Simulation summary

Compound  Symmetry  Method  Formation enthalpy [eV per atom]
HfVN2  P-6m2, #187  DFT-PBE  -1.12